First-principles data

low-cristobalite SiO₂(101) carrying 4.9 single silanol (≡Si–OH) sites per nm², etch step (*NH)(*O)2SiF + HF(g) + HF(g) → (*NH)(*O)SiF2 + *OH + HF(g) (HF breaking the Si-O back bond, with a second HF as the proton's relay; NH in place of one of the site's O neighbours), 1.63 nm² slab model by RPBE//r2SCAN+rVV10 (remark: r2SCAN+rVV10 missed its lab check on barriers; a higher saddle may lie on the way) => activation barrier relative to the adsorbed reactants 1.68 eV, relative TS energy (separated reactants = 0) 0.97 eV, backward barrier from the surface-bound products 0.69 eV
clean strained-Si (001) surface (2×1, −1.5% in-plane strain), reaction GeH4(g) → GeH3* + H* (dissociative adsorption) at the two atoms of one dimer (bare Si and bare Si), lateral cell area of 2.29 nm² by RPBE//r2SCAN+rVV10 (remark: r2SCAN+rVV10 missed its lab check on barriers) => activation barrier relative to the adsorbed state 0.38 eV, saddle-point energy relative to the separated reactants 0.35 eV, reverse activation energy 2.10 eV